Formula, Symmetry, Functional, Permittivity at 633 nm (ε1), Permittivity at 633 nm (ε2)
Sr2AgZn7, P-4m2, r²SCAN, -18, 12
AlAg₂Y₂, Immm, r²SCAN, -11, 11
CuNiNb, P6/mmm, r²SCAN, 7.1, 30
BiGaIn, P2₁/m, r2SCAN+rVV10, -26, 33
Al₂Sr₂Br, R3̄m, r2SCAN+rVV10, 0.53, 14
TaTi₃Sc₂N₆, C2/m, r²SCAN, -9.0, 3.2
Ag₅Mg₇Ba, Imm2, r²SCAN, -16, 7.4
Pt₂Pd₃Mg₄, P3̄m1, r²SCAN, -9.4, 14
Cu₂Mg₃Sc₂, Cmmm, r²SCAN, -16, 13
AuLaSb₂, I4/mmm, r2SCAN+rVV10, 10, 25
Ni₂SbTe, P3̄m1, r2SCAN+rVV10, -6.8, 14
PtGe₄, P4/nbm, r²SCAN, -7.3, 35
PdSbAs₂, C2/m, r²SCAN, -7.1, 21
Fe₂Mo, Fd3̄m, r²SCAN, 8.8, 38
GaAu₃Ba, I4mm, r²SCAN, 2.4, 20
BaPdAs, P-6m2, r2SCAN+rVV10, 4.4, 14
ZnAuSc, Immm, r²SCAN, -4.4, 13
BiPtSr, Pnma, r2SCAN+rVV10, 5.4, 12
CaZn5, Pnma, r²SCAN, -3.2, 29
SrCoZnP, P4/nmm, r2SCAN+rVV10, -7.5, 9.2
bcc Cu, -, r²SCAN, -12, 7.8
WTaSe₄, P6̄m2, r2SCAN+rVV10, 12, 3.8
Al₄Au₄La, P4₂/nmc, r²SCAN, -5.6, 21
AlZn₃Ca, I4mm, r²SCAN, -8.6, 12